triclinic PtZrSbS4Br3 (P-1)
functional: r2SCAN+rVV10
density: 4.80 g/cm³
energy above competing phases: 95 meV/atom
cohesive energy: 4.00 eV/atom

cubic Sr3Pd4H12 (Im-3m)
functional: r²SCAN
density: 5.56 g/cm³
energy above competing phases: 7 meV/atom
cohesive energy: 3.08 eV/atom
states at Fermi level: 0.17 per eV per atom

cubic Ba4AgTa3O12 (Im-3m)
functional: r²SCAN
density: 7.93 g/cm³
energy above competing phases: 82 meV/atom
cohesive energy: 6.44 eV/atom

rhombohedral Ce2Os3Si (R-3m)
functional: r²SCAN
density: 13.82 g/cm³
energy above competing phases: 69 meV/atom
cohesive energy: 6.57 eV/atom
states at Fermi level: 1.43 per eV per atom